An F atom (bonded to C) of intact adsorbed CH2F2 on amorphous HfO2 surface at a coverage of 6.7 OH per nm² (coverage 0.84 per nm²) was studied in HSE06 ΔSCF on r2SCAN+rVV10 geometries (remark: not checked against measurements; one small patch, and a learned potential made the glass), where its F 1s binding energy shift relative to F bonded to C in gas-phase CH2F2 equals -1.08 eV.
Within PBEsol ΔSCF on r2SCAN+rVV10 geometries, an F atom (bonded to C, and to Al of the surface) of intact adsorbed octafluorocyclobutane on clean AlN(10-10) surface (coverage 1.08 per nm²) (remark: not checked against measurements; less sure, as electrons probably drifted into a level that the hole pulls down) is found to have a F 1s binding energy shift relative to F bonded to C in gas-phase C4F8 of -0.45 eV.
Within r2SCAN ΔSCF on r2SCAN+rVV10 geometries, an F atom (in a molecule with no bond to the surface; bonded to H; accepting 2 H bonds from O, donating an H bond to O) of intact adsorbed HF on amorphous InGaZnO4 surface at a coverage of 6.9 OH per nm² (coverage 0.86 per nm²) (remark: not checked against measurements; one small patch, and a learned potential made the glass; the surface is metastable, as it has a lower form; at best metastable, as a reacted form is lower; a bond of the surface opens) is found to have a F 1s binding energy shift relative to F bonded to H in gas-phase HF of -4.86 eV, an initial-state contribution to the F 1s core-level shift relative to F bonded to H in gas-phase HF of -2.01 eV and a F 1s BE shift due to final-state effects, referenced to F bound to H in HF vapor of -2.85 eV.
Within HSE06 ΔSCF on r2SCAN+rVV10 geometries, an F atom (bonded to C, and to Al of the surface; one of 2 alike) of intact adsorbed hexafluoroacetylacetone (enol) on bare α-Al2O3(0001) (coverage 0.73 per nm²) (remark: not checked against measurements; at best metastable, as a reacted form is lower; a bond of the surface opens) is found to have a core-level F 1s binding-energy shift (relative to F bonded to C in gaseous Hhfac, a weighted mean over 4 such atoms) of -0.77 eV.
An F atom (bonded to C; one of 2 alike) of intact adsorbed CF2 on fully oxygen-covered TiN(111), with the O adatoms extending the N sublattice and a third of them carrying H (coverage 1.08 per nm²) was studied in r2SCAN ΔSCF on r2SCAN+rVV10 geometries (remark: not checked against measurements; an idealized termination; at best metastable, as a reacted form is lower), where its BE(F 1s) + Φ(adsorbate-free surface) − BE(F 1s, F bonded to C in CF2 gas) equals -5.17 eV, its F 1s BE shift, initial-state part (adsorbate-free surface WF added, reference: F bonded to C in gas-phase CF2) equals -2.23 eV and its F 1s BE shift due to final-state effects, referenced to F bound to C in CF2 vapor (WF of the adsorbate-free surface added to the BE) equals -2.94 eV.
Within RPBE ΔSCF on r2SCAN+rVV10 geometries, an F atom (bonded to Si of the surface; one of 3 alike) of reacted ClF3 (split into Cl (on Si) and 3 × F (on Si)) on clean Si-Co-Si trilayer-terminated CoSi2(111) (coverage 0.91 per nm²) (remark: not checked against measurements; other products may be lower) is found to have a ΔEB(F 1s) + Φ(adsorbate-free surface), relative to the average over 3 F bonded to Cl in gaseous ClF3 of -2.93 eV.
Within PBEsol ΔSCF on r2SCAN+rVV10 geometries, an F atom (in ClFH; bonded to Cl) of reacted ClF3 (split into ClF (on H) and 2 × F (on Ge)) on Ge(100)-(2×1) with two H atoms per dimer, one at each end (coverage 0.78 per nm²) (remark: not checked against measurements; other products may be lower; less sure, as electrons probably drifted into a level that the hole pulls down) is found to have a F 1s CLS relative to gas-phase ClF3 (F bonded to Cl, averaged over 3 atoms) of -6.26 eV.
Within HSE06 ΔSCF on r2SCAN+rVV10 geometries, an F atom (bonded to S, and to Zr of the surface) of intact adsorbed SF6 on hydroxylated monoclinic ZrO2(-111) surface (4.5 bridging OH/nm²) (coverage 0.75 per nm²) (remark: not checked against measurements; less sure, as electrons probably drifted into a level that the hole pulls down) is found to have a F 1s binding energy shift relative to F bonded to S in gas-phase SF6 of -1.10 eV.
An F atom (bonded to C; 2.3 Å above the adsorbate-free surface's top heavy atom; one of 3 alike) of intact adsorbed hexafluoroacetylacetone (enol) on clean GaAs(110) surface (coverage 0.74 per nm²) was studied in PBEsol ΔSCF on r2SCAN+rVV10 geometries (remark: not checked against measurements), where its F 1s chemical shift relative to F bonded to C in gas-phase Hhfac, mean over 3 alike atoms equals -1.94 eV.
Within PBEsol ΔSCF on r2SCAN+rVV10 geometries, an F atom (in F3W; bonded to W, and to Si of the surface) of the adsorbed product of the step WF5* → WF4* + F* (earlier: WF6 dissociates at its bond to F) on bare (0001) face of beta-Si3N4 (coverage 0.67 per nm²) (remark: not checked against measurements; the surface is metastable, as it has a lower form; the product may have lower forms) is found to have a F 1s binding energy shift relative to F bonded to W in gas-phase WF6 of -1.20 eV.
An F atom (bonded to C; one of 3 alike) of intact adsorbed CF3COOH on bare anatase TiO2(101) (coverage 0.86 per nm²) was studied in PBEsol ΔSCF on r2SCAN+rVV10 geometries (remark: not checked against measurements), where its F 1s binding energy shift relative to F bonded to C in gas-phase CF3COOH equals -0.95 eV.
An F atom (bonded to Si of the surface; F-surface Si 1.63 Å) of reacted SF6 (split into F4S (with no bond to the surface) and 2 × F (on Si)) on Si0.5Ge0.5(100) with all dimers as OH–Si–Ge–H, alternating in orientation along the row (coverage 0.82 per nm²) was studied in PBEsol ΔSCF on r2SCAN+rVV10 geometries (remark: not checked against measurements; one random arrangement of the alloy; other products may be lower), where its F 1s binding energy shift relative to F bonded to S in gas-phase SF6 equals -4.66 eV.
Within r2SCAN ΔSCF on r2SCAN+rVV10 geometries, an F atom (bonded to H, and to W of the surface) of intact adsorbed HF on pristine tungsten (110) substrate (coverage 0.88 per nm²) (remark: not checked against measurements; at best metastable, as a reacted form is lower) is found to have a BE(F 1s) + Φ(adsorbate-free surface) − BE(F 1s, F bonded to H in HF gas) of -3.19 eV, a F 1s BE shift, initial-state part (adsorbate-free surface WF added, reference: F bonded to H in gas-phase HF) of 1.57 eV and a F 1s BE shift due to final-state effects, referenced to F bound to H in HF vapor (WF of the adsorbate-free surface added to the BE) of -4.76 eV.
An F atom (in C5HCuF6O2; bonded to C; one of 6 alike) of the adsorbed product of the step Si-H* + Cu(hfac)2 → Si-Cu(hfac)* + Hhfac on Si(100)-(2×1) with two H atoms per dimer, one at each end (coverage 0.85 per nm²) was studied in PBEsol ΔSCF on r2SCAN+rVV10 geometries (remark: not checked against measurements; the product may have lower forms), where its F 1s binding energy shift relative to F bonded to H in gas-phase HF equals -1.65 eV.
An F atom (bonded to Hf; one of 2 alike) of intact adsorbed HfF4 on amorphous Si2N2O terminated with 1.7 NH2, 3.4 OH and 3.4 NH per nm² (coverage 0.85 per nm²) was studied in PBEsol ΔSCF on r2SCAN+rVV10 geometries (remark: not checked against measurements; one small patch, and a learned potential made the glass; the surface is metastable, as it has a lower form), where its F 1s binding energy shift relative to F bonded to Hf in gas-phase HfF4 equals -3.12 eV.
An F atom (bonded to 3 La of the surface; F-surface La 2.46 to 2.59 Å) of reacted XeF2 (split into Xe (on La) and 2 × F (on La)) on adsorbate-free hexagonal La2O3(0001) (coverage 0.83 per nm²) was studied in HSE06 ΔSCF on r2SCAN+rVV10 geometries (remark: not checked against measurements; other products may be lower; a little less sure, as it converged slowly), where its F 1s binding energy shift relative to F bonded to Xe in gas-phase XeF2 equals -2.19 eV.
Within r2SCAN ΔSCF on r2SCAN+rVV10 geometries, an F atom (in F5W; bonded to W; F-W 1.88 Å) of reacted WF6 (split into F5W (on In and O) and F (on In)) on bare (111) surface of cubic bixbyite In2O3 (coverage 0.56 per nm²) (remark: not checked against measurements; other products may be lower; less sure, as electrons probably drifted into a level that the hole pulls down) is found to have a F 1s binding energy shift relative to F bonded to W in gas-phase WF6 of -3.07 eV and a F 1s BE shift due to final-state effects, referenced to F bound to W in WF6 vapor of -1.18 eV.
Within HSE06 ΔSCF on r2SCAN geometries, As on Si's site next to interstitial F in 4H-SiC (P63mc) (4H polytype, charge 0, on the Si site with 4 C at 1.88 to 1.89 Å, atom: F with 3 Si at 1.87 to 1.90 Å and 6 C at 2.26 to 2.31 Å, part of the defect) (remark: such values missed their lab check, which had only other elements) is found to have a F 1s core-level binding energy shift relative to substitutional F on the C site in charge state +1 of -2.41 eV.
Within HSE06 ΔSCF on r2SCAN geometries, F on S's site next to P on S's site in 2H-MoS2 (P63/mmc) (2H polytype, at the measured lattice, charge 0, atom: F with 3 Mo at 2.20 to 2.23 Å and 1 S at 2.80 Å, part of the defect) (remark: such values missed their lab check, which had only other elements) is found to have a F 1s core-level binding energy shift relative to substitutional F on the S site in charge state -1 of 2.15 eV.
Within HSE06 ΔSCF on r2SCAN geometries, the (F_N + Zn_Ga) complex in wurtzite gallium nitride (charge +1, atom: F with 3 Ga at 2.12 to 2.18 Å and 1 Zn at 2.43 Å, part of the defect) (remark: such values missed their lab check, which had only other elements) is found to have a F 1s core-level binding energy shift relative to substitutional F on the N site in charge state +2 of -0.49 eV.
Within r2SCAN ΔSCF on r2SCAN+rVV10 geometries, an F atom (bonded to 3 Zn of the surface) of reacted F2 (split into 2 × F (on Zn)) on fluorinated ZnO(10-10) surface of wurtzite, 11.9 F per nm² (coverage 0.75 per nm²) (remark: not checked against measurements; the surface is metastable, as it has a lower form; other products may be lower) is found to have a F 1s core-level shift with respect to F bound to another F in gaseous F2 of -4.81 eV, an initial-state contribution to the F 1s core-level shift relative to F bonded to F in gas-phase F2 of -1.73 eV and a final-state part of ΔBE(F 1s) vs. F bonded to F in F2(g) of -3.08 eV.
Within r2SCAN ΔSCF on r2SCAN+rVV10 geometries, an F atom (in F4Mo; bonded to Mo, and to Al of the surface; one of 3 alike) of reacted MoF6 (split into F4Mo (on Al) and 2 × F (on Al)) on pristine aluminum (111) substrate (coverage 0.91 per nm²) (remark: not checked against measurements; other products may be lower) is found to have a BE(F 1s) + Φ(adsorbate-free surface) − BE(F 1s, F bonded to Mo in MoF6 gas) of -3.95 eV, a F 1s BE shift, initial-state part (adsorbate-free surface WF added, reference: F bonded to Mo in gas-phase MoF6) of -1.53 eV and a F 1s BE shift due to final-state effects, referenced to F bound to Mo in MoF6 vapor (WF of the adsorbate-free surface added to the BE) of -2.42 eV.
Within r2SCAN ΔSCF on r2SCAN+rVV10 geometries, an F atom (in CF2; bonded to C; one of 2 alike) of reacted CF2 (turned into CF3 (with F from the slab, on Si)) on F-covered α-cristobalite SiO2(101) (F coverage = 4.9 nm⁻²) (coverage 0.61 per nm²) (remark: not checked against measurements; other products may be lower) is found to have a F 1s binding energy shift relative to F bonded to C in gas-phase CF2 of -1.82 eV, an initial-state contribution to the F 1s core-level shift relative to F bonded to C in gas-phase CF2 of -0.78 eV and a F 1s BE shift due to final-state effects, referenced to F bound to C in CF2 vapor of -1.04 eV.
An F atom (bonded to 3 Rh of the surface) of the adsorbed product of the step WF6 → WF5* + F* on bare Rh(111) (coverage 1.01 per nm²) was studied in PBEsol ΔSCF on r2SCAN+rVV10 geometries (remark: not checked against measurements; the product may have lower forms), where its BE(F 1s) + Φ(adsorbate-free surface) − BE(F 1s, F bonded to W in WF6 gas) equals -5.27 eV.
Within r2SCAN ΔSCF on r2SCAN+rVV10 geometries, an F atom (bonded to 3 Mo of the surface; one of 2 alike) of reacted hexafluorobutadiene (split into C4F4 (on Mo) and 2 × F (on Mo)) on pristine molybdenum (110) substrate (coverage 0.89 per nm²) (remark: not checked against measurements; other products may be lower) is found to have a core-level F 1s binding-energy shift (relative to F bonded to C in gaseous C4F6, a weighted mean over 6 such atoms, after adding the adsorbate-free surface's work function) of -5.03 eV, an initial-state part of the F 1s shift (relative to F bonded to C in gaseous C4F6, a weighted mean over 6 such atoms, after adding the adsorbate-free surface's work function) of -1.11 eV and a final-state (screening) part of the F 1s shift (relative to F bonded to C in gaseous C4F6, a weighted mean over 6 such atoms, after adding the adsorbate-free surface's work function) of -3.92 eV.
Within r2SCAN ΔSCF on r2SCAN+rVV10 geometries, an F atom (bonded to Ga of the surface) of reacted WF6 (split into F5W (on Ga and O) and F (on Ga)) on bare (010) face of beta-Ga2O3 (coverage 0.73 per nm²) (remark: not checked against measurements; the surface is metastable, as it has a lower form; other products may be lower) is found to have a F 1s binding energy shift relative to F bonded to W in gas-phase WF6 of -4.26 eV, an initial-state contribution to the F 1s core-level shift relative to F bonded to W in gas-phase WF6 of -3.45 eV and a F 1s BE shift due to final-state effects, referenced to F bound to W in WF6 vapor of -0.81 eV.
An F atom (bonded to Si, and to Ti of the surface) of intact adsorbed SiF2 on clean C54-TiSi2(001) slab (coverage 0.64 per nm²) was studied in RPBE ΔSCF on r2SCAN+rVV10 geometries (remark: not checked against measurements; the thin slab distorts; the surface is metastable, as it has a lower form; a bond of the surface opens), where its BE(F 1s) + Φ(adsorbate-free surface) − BE(F 1s, F bonded to Si in SiF2 gas) equals -3.51 eV.